1. InGa5Al2N8 (P-4m2), neutral N vacancy (next to 1 Al, 2 Ga and 1 In), 32-atom cell, from the pure elements: PET-OMAD-S (machine-learned potential) E_f 2.40 eV
2. PbSn2Te3 (Immm), neutral Te vacancy (site 1 of 2), 30-atom cell, from the pure elements: PET-OMat-S (machine-learned potential) E_f 1.94 eV
3. La9ScSn2 (P4/mmm), neutral Sn vacancy (VSn), 24-atom supercell, elemental reference states: r²SCAN E_f 3.79 eV
4. Ba4Ga (I4/m), neutral interstitial H atom (H_i), 25-atom cell, Ga-rich growth conditions: MS-PBEl (remark: doubtful: it includes the strain energy of another functional's geometry) E_f -0.63 eV
5. Pd9CuBi2 (P4/mmm), neutral Bi vacancy, 24-atom cell, from the pure elements: MACE-MPA-0 (machine-learned potential) E_f 2.42 eV
6. SrZrTeO6 (P312), neutral Li interstitial, 27-atom cell, from the pure elements: r²SCAN E_f -1.23 eV
7. Y3In4 (R-3), neutral Y vacancy, 28-atom cell, Y-rich: DFT-LDA (remark: doubtful: it includes the strain energy of another functional's geometry) E_f 1.93 eV
8. HfPd2P2 (P-3m1), neutral antisite Hf on the P sublattice (HfP), 30-atom supercell, elemental reference states: HSE (remark: doubtful: it includes the strain energy of another functional's geometry) E_f 1.67 eV
9. Y5Ru2Au (Fmmm), neutral Ru vacancy (VRu) (site 1 of 2), 32-atom supercell, elemental reference states: r²SCAN E_f 1.18 eV
10. Sn3Ge7Si6 (Cm), neutral Sn vacancy (site 3 of 3), 32-atom cell, from the pure elements: HSE (remark: doubtful: it includes the strain energy of another functional's geometry) E_f 1.88 eV
11. ordered PtS0.25SeTe0.75 (Cm), neutral Se vacancy (VSe) (site 4 of 4), 24-atom supercell, elemental reference states: HSE (remark: doubtful: it includes the strain energy of another functional's geometry) E_f 1.73 eV
12. CaIn6Ga (P4/mmm), neutral In vacancy (VIn) (site 1 of 2), 32-atom supercell, elemental reference states: SG4 (remark: doubtful: it includes the strain energy of another functional's geometry) E_f 0.99 eV
13. VRh2Ga (I4/mmm), neutral antisite Ga on the vanadium sublattice (Ga_V), 32-atom supercell, elemental reference states: r²SCAN E_f -0.01 eV
14. PbSn2ZnS4 (Cm), neutral S vacancy (site 4 of 4), 32-atom cell, from the pure elements: GGA-PBEsol E_f 2.02 eV
15. Au5Ag (P4/mmm), neutral interstitial C atom (C_i), 24-atom cell, Ag-rich growth conditions: HSE (remark: doubtful: it includes the strain energy of another functional's geometry) E_f 4.78 eV
16. Fe4PdNi7 (P-1), neutral antisite Ni on the Fe sublattice (NiFe) (next to 3 Fe, 8 Ni and 1 Pd), 24-atom supercell, elemental reference states: GGA-PBEsol E_f -0.15 eV
17. Ta5NbRh2 (P-4m2), neutral Ta vacancy (site 2 of 2), 32-atom cell, from the pure elements: HSE (remark: doubtful: it includes the strain energy of another functional's geometry) E_f 3.76 eV
18. NbRu3Si2 (P4/mmm), neutral Ru-on-Si antisite, 24-atom cell, from the pure elements: HSE (remark: doubtful: it includes the strain energy of another functional's geometry) E_f 2.86 eV
19. Ti9InAl2 (P4/mmm), neutral Al vacancy (VAl), 24-atom supercell, elemental reference states: r²SCAN E_f 3.90 eV
20. Pt5SSe9 (P3m1), neutral Se vacancy (site 2 of 9), 60-atom cell, from the pure elements: r²SCAN (remark: doubtful: it includes the strain energy of another functional's geometry) E_f 1.78 eV
21. MgCd3Zn2O6 (Cm), neutral O vacancy (VO) (site 6 of 6), 24-atom supercell, elemental reference states: DFT-LDA (remark: doubtful: it includes the strain energy of another functional's geometry) E_f 4.11 eV
22. Sc2IrAl (P4/mmm), neutral antisite Sc on the Al sublattice (ScAl), 32-atom supercell, elemental reference states: SCAN+rVV10 (remark: doubtful: it includes the strain energy of another functional's geometry) E_f 1.58 eV
23. Pd4Sn (Fdd2), neutral antisite Pd on the Sn sublattice (PdSn), 30-atom cell, Pd-rich growth conditions: PET-MAD-S 1.6 (machine-learned potential) E_f 0.17 eV
24. ordered MgGa1.5Al0.5O4 (R3m), neutral O vacancy (VO) (next to 1 Al and 3 Ga), 28-atom supercell, elemental reference states: r2SCAN+rVV10 E_f 6.39 eV
25. Mo2P3 (P-6m2), neutral P vacancy (VP) (4-fold site), 35-atom cell, P-rich growth conditions: SevenNet-0 (machine-learned potential) E_f 1.37 eV
26. Au5Ag2Cu (C2/m), neutral Cu interstitial, 32-atom cell, from the pure elements: MS-B86bl (remark: doubtful: it includes the strain energy of another functional's geometry) E_f 1.58 eV
27. InGa6P5As2 (R3m), neutral Ga vacancy (VGa) (site 3 of 6), 42-atom supercell, elemental reference states: GGA-PBEsol (remark: doubtful) E_f 1.70 eV
28. Ba2CuO2F2 (I4/mmm), neutral Ba vacancy (VBa), 35-atom supercell, elemental reference states: SevenNet-l3i5 (machine-learned potential) E_f 6.08 eV
29. MgAgZn2Se4 (I-42m), neutral Ar interstitial, 32-atom cell, from the pure elements: HSE (remark: doubtful: it includes the strain energy of another functional's geometry) E_f 0.57 eV
30. RhNiAuIn (F-43m), neutral Au vacancy (VAu), 32-atom supercell, elemental reference states: r2SCAN+rVV10 E_f 1.62 eV
31. Ge3Si13 (C2), neutral Ge vacancy (site 2 of 2), 48-atom cell, Ge-rich: SevenNet-0 (machine-learned potential) E_f 2.29 eV
32. IrAl6Si2 (P31m), neutral Ir-on-Al antisite (4-fold site), 27-atom cell, from the pure elements: r²SCAN E_f -0.70 eV